According to DFT-r2SCAN, a film of crystalline Ta3Hf on a-ZrO2, with 4.5 O/nm² at the interface (remark: a learned potential made the glass; this method failed its lab check) has a metal gate effective work function of 3.675 eV. At the DFT-r2SCAN level, a film of crystalline Ta3NbN4 on a-ZrO2, with 7 O/nm² at the interface (remark: a learned potential made the glass; this method failed its lab check) shows a metal gate effective work function of 4.912 eV. At the DFT-r2SCAN level, a film of crystalline TaZr on a-HfSiO4, with 2 O/nm² at the interface (remark: a learned potential made the glass; this method failed its lab check) shows a metal gate effective work function of 4.029 eV. According to DFT-r2SCAN, crystalline Sc on amorphous HfO2 (remark: a learned potential made the glass; this method failed its lab check) has a metal gate effective work function of 3.437 eV. At the DFT-r2SCAN level, a film of ReTc on a-HfO2 (remark: a learned potential made the glass; this method failed a lab check: effective work function on HfO₂) shows a metal gate effective work function of 4.069 eV. According to DFT-r2SCAN, a film of Ni3Mg on a-ZrO2 (remark: a learned potential made the glass; this method failed a lab check: effective work function on HfO₂) has a metal gate effective work function of 3.769 eV. At the DFT-r2SCAN level, crystalline MoZrC2 on amorphous ZrO2 with 2 O/nm² between them (remark: a learned potential made the glass; this method failed its lab check) shows a metal gate effective work function of 3.674 eV. At the DFT-r2SCAN level, a film of crystalline Rh on a-ZrO2 (remark: a learned potential made the glass; this method failed its lab check) shows a metal gate effective work function of 4.913 eV. At the DFT-r2SCAN level, a film of crystalline Ir3Pt on a-HfSiO4, with 4.5 O/nm² at the interface (remark: a learned potential made the glass; this method failed its lab check) shows a metal gate effective work function of 6.151 eV. According to DFT-r2SCAN, Mo3Hf on amorphous Al2O3 (remark: a learned potential made the glass; this method failed a lab check: effective work function on HfO₂) has a metal gate effective work function of 3.912 eV. According to DFT-r2SCAN, a film of crystalline V3TiN4 on a-ZrO2 (remark: a learned potential made the glass; this method failed its lab check) has a metal gate effective work function of 3.710 eV. At the DFT-r2SCAN level, a film of crystalline Os3Hf on a-Al2O3, with 7 O/nm² at the interface (remark: a learned potential made the glass; this method failed its lab check) shows a metal gate effective work function of 4.813 eV. According to DFT-r2SCAN, a film of crystalline NbPt on a-ZrO2, with 2 O/nm² at the interface (remark: a learned potential made the glass; this method failed its lab check) has a metal gate effective work function of 4.074 eV. At the DFT-r2SCAN level, a film of Au3W on a-HfO2 (remark: a learned potential made the glass; this method failed a lab check: effective work function on HfO₂) shows a metal gate effective work function of 4.705 eV. At the DFT-r2SCAN level, a film of crystalline Ti3ScN4 on a-ZrO2, with 2 O/nm² at the interface (remark: a learned potential made the glass; this method failed its lab check) shows a metal gate effective work function of 4.231 eV. According to DFT-r2SCAN, a film of MgZr on a-HfO2 (remark: a learned potential made the glass; this method failed a lab check: effective work function on HfO₂) has a metal gate effective work function of 3.327 eV. According to DFT-r2SCAN, a film of Al3Pt on a-ZrO2 (remark: a learned potential made the glass; this method failed a lab check: effective work function on HfO₂) has a metal gate effective work function of 3.648 eV. At the DFT-r2SCAN level, a film of crystalline Ti3AlN4 on a-HfSiO4, with 2 O/nm² at the interface (remark: a learned potential made the glass; this method failed its lab check) shows a metal gate effective work function of 4.488 eV. According to DFT-r2SCAN, a film of largely disordered Ba3Zr on a-ZrO2, with 7 O/nm² at the interface (remark: a learned potential made the glass; this method failed its lab check) has a metal gate effective work function of 3.665 eV. According to DFT-r2SCAN, largely disordered CdV on amorphous HfO2 with 2 O/nm² between them (remark: a learned potential made the glass; this method failed its lab check) has a metal gate effective work function of 3.981 eV. At the DFT-r2SCAN level, a film of Mo3W on a-SiO2 (remark: a learned potential made the glass) shows a metal gate effective work function of 3.958 eV and a work function of the separated electrode of 4.060 eV. According to DFT-r2SCAN, a film of largely disordered Au3Re on a-Al2O3, with 4.5 O/nm² at the interface (remark: a learned potential made the glass; this method failed its lab check) has a metal gate effective work function of 6.325 eV. At the DFT-r2SCAN level, a film of largely disordered LaTi on a-ZrO2, with 7 O/nm² at the interface (remark: a learned potential made the glass; this method failed its lab check) shows a metal gate effective work function of 3.534 eV. At the DFT-r2SCAN level, crystalline Ni3Cd on amorphous HfO2 with 2 O/nm² between them (remark: a learned potential made the glass; this method failed its lab check) shows a metal gate effective work function of 4.611 eV.